{"formula": "Ba4Sn3O10", "sg": "I4/mmm", "xc": "DFT-r2SCAN", "pressure derivative of the band gap [meV/GPa]": 79.1, "calculated band gap volume deformation potential [eV]": -10.6, "calculated dE_g^dir/d ln V [eV]": -10.1, "bulk modulus B [GPa]": 133}
{"formula": "CuF6Sn", "sg": "No. 15", "xc": "DFT-r2SCAN", "pressure derivative of the band gap [meV/GPa]": -4.7, "calculated band gap volume deformation potential [eV]": 0.18, "calculated dE_g^dir/d ln V [eV]": 0.68, "slope of ln(magnetic moment) vs. ln(volume)": 0.00, "bulk modulus B [GPa]": 38.3}
{"formula": "InGaTe3", "sg": "Cc", "xc": "r2SCAN+rVV10", "pressure derivative of the band gap [meV/GPa]": -28.9, "calculated band gap volume deformation potential [eV]": 0.80, "calculated dE_g^dir/d ln V [eV]": -1.23, "bulk modulus B [GPa]": 27.5}
{"formula": "BaZn2(BO3)2", "sg": "P212121", "xc": "DFT-r2SCAN", "pressure derivative of the band gap [meV/GPa]": 42.4, "calculated band gap volume deformation potential [eV]": -3.10, "calculated dE_g^dir/d ln V [eV]": -3.78, "bulk modulus B [GPa]": 73.3}
{"formula": "NiMnO2(OH)", "sg": "Cmc21", "xc": "r2SCAN+U", "pressure derivative of the band gap [meV/GPa]": 6.6, "calculated band gap volume deformation potential [eV]": -0.95, "calculated dE_g^dir/d ln V [eV]": -1.16, "slope of ln(magnetic moment) vs. ln(volume)": 0.16, "bulk modulus B [GPa]": 143}
{"formula": "Ca2F8Zr", "sg": "No. 121", "xc": "DFT-r2SCAN", "pressure derivative of the band gap [meV/GPa]": 40.6, "calculated band gap volume deformation potential [eV]": -3.68, "calculated dE_g^dir/d ln V [eV]": -3.68, "bulk modulus B [GPa]": 90.7}
{"formula": "Na5O6Re", "sg": "No. 12", "xc": "DFT-r2SCAN", "pressure derivative of the band gap [meV/GPa]": 11.3, "calculated band gap volume deformation potential [eV]": -0.73, "calculated dE_g^dir/d ln V [eV]": -0.73, "bulk modulus B [GPa]": 64.8}
{"formula": "C10H10N8Ni", "sg": "P-1", "xc": "r2SCAN+rVV10", "pressure derivative of the band gap [meV/GPa]": -34.5, "calculated band gap volume deformation potential [eV]": 0.40, "calculated dE_g^dir/d ln V [eV]": 0.35, "slope of ln(magnetic moment) vs. ln(volume)": -0.01, "bulk modulus B [GPa]": 11.6}
{"formula": "Eu2H10Mg3", "sg": "No. 12", "xc": "DFT-r2SCAN", "pressure derivative of the band gap [meV/GPa]": -29.4, "calculated band gap volume deformation potential [eV]": 1.37, "calculated dE_g^dir/d ln V [eV]": 1.37, "slope of ln(magnetic moment) vs. ln(volume)": 0.00, "bulk modulus B [GPa]": 46.5}
{"formula": "MgO6VY2", "sg": "No. 14", "xc": "r2SCAN+U", "pressure derivative of the band gap [meV/GPa]": -2.2, "calculated band gap volume deformation potential [eV]": 0.39, "calculated dE_g^dir/d ln V [eV]": 0.29, "slope of ln(magnetic moment) vs. ln(volume)": 0.40, "bulk modulus B [GPa]": 180}
{"formula": "Ba5In2P6", "sg": "Pbam", "xc": "r2SCAN+rVV10", "pressure derivative of the band gap [meV/GPa]": 16.2, "calculated band gap volume deformation potential [eV]": -0.73, "calculated dE_g^dir/d ln V [eV]": -0.72, "bulk modulus B [GPa]": 45.0}
{"formula": "β-BiKS2", "xc": "r2SCAN+rVV10", "pressure derivative of the band gap [meV/GPa]": 34.0, "calculated band gap volume deformation potential [eV]": -1.52, "calculated dE_g^dir/d ln V [eV]": -0.10, "bulk modulus B [GPa]": 44.9}
{"formula": "RbCoC4O4", "sg": "C2/c", "xc": "DFT-r2SCAN", "pressure derivative of the band gap [meV/GPa]": -29.0, "calculated band gap volume deformation potential [eV]": 0.30, "calculated dE_g^dir/d ln V [eV]": 0.31, "bulk modulus B [GPa]": 10.2}
{"formula": "Al2BaO8Si2", "sg": "No. 147", "xc": "DFT-r2SCAN", "pressure derivative of the band gap [meV/GPa]": 36.3, "calculated band gap volume deformation potential [eV]": -3.15, "calculated dE_g^dir/d ln V [eV]": -3.19, "bulk modulus B [GPa]": 86.7}
{"formula": "CoO6WZn2", "sg": "No. 146", "xc": "r2SCAN+U", "pressure derivative of the band gap [meV/GPa]": -24.8, "calculated band gap volume deformation potential [eV]": 4.04, "calculated dE_g^dir/d ln V [eV]": 3.90, "slope of ln(magnetic moment) vs. ln(volume)": 0.06, "bulk modulus B [GPa]": 162}
{"formula": "Ag2CdO4", "sg": "No. 88", "xc": "DFT-r2SCAN", "pressure derivative of the band gap [meV/GPa]": 1.1, "calculated band gap volume deformation potential [eV]": -0.14, "bulk modulus B [GPa]": 123}
{"formula": "Cr2O3", "sg": "No. 167", "xc": "r2SCAN+U", "pressure derivative of the band gap [meV/GPa]": 6.6, "calculated band gap volume deformation potential [eV]": -1.53, "calculated dE_g^dir/d ln V [eV]": -1.70, "slope of ln(magnetic moment) vs. ln(volume)": 0.29, "bulk modulus B [GPa]": 233, "lab value": "bulk modulus 238 GPa (eskolaite (corundum), 298 K, isothermal, K' fixed at 4)"}
{"formula": "KNbS4", "sg": "C2/c", "xc": "r2SCAN+rVV10", "pressure derivative of the band gap [meV/GPa]": -124, "calculated band gap volume deformation potential [eV]": 1.42, "bulk modulus B [GPa]": 11.4}
{"formula": "CrKO6Os", "sg": "No. 149", "xc": "DFT-r2SCAN", "pressure derivative of the band gap [meV/GPa]": -11.3, "calculated band gap volume deformation potential [eV]": 0.46, "calculated dE_g^dir/d ln V [eV]": 0.35, "slope of ln(magnetic moment) vs. ln(volume)": 0.22, "bulk modulus B [GPa]": 40.5}
{"formula": "BiO3Y", "sg": "No. 15", "xc": "DFT-r2SCAN", "pressure derivative of the band gap [meV/GPa]": -24.9, "calculated band gap volume deformation potential [eV]": 1.62, "calculated dE_g^dir/d ln V [eV]": 1.60, "bulk modulus B [GPa]": 65.1}
{"formula": "P4SiSr4", "sg": "No. 137", "xc": "r2SCAN+rVV10", "pressure derivative of the band gap [meV/GPa]": -27.9, "calculated band gap volume deformation potential [eV]": 1.48, "calculated dE_g^dir/d ln V [eV]": 1.42, "bulk modulus B [GPa]": 53.2}
{"formula": "C5H11Cl2O3V", "sg": "No. 2", "xc": "r2SCAN+rVV10", "pressure derivative of the band gap [meV/GPa]": -4.7, "calculated band gap volume deformation potential [eV]": 0.06, "calculated dE_g^dir/d ln V [eV]": 0.09, "bulk modulus B [GPa]": 13.6}
{"formula": "Cs8In2O7", "sg": "No. 14", "xc": "r2SCAN+rVV10", "pressure derivative of the band gap [meV/GPa]": 122, "calculated band gap volume deformation potential [eV]": -4.20, "calculated dE_g^dir/d ln V [eV]": -4.50, "bulk modulus B [GPa]": 34.4}
{"formula": "MgO5Se2", "sg": "No. 60", "xc": "DFT-r2SCAN", "pressure derivative of the band gap [meV/GPa]": -3.2, "calculated band gap volume deformation potential [eV]": 0.20, "calculated dE_g^dir/d ln V [eV]": 0.20, "bulk modulus B [GPa]": 63.1}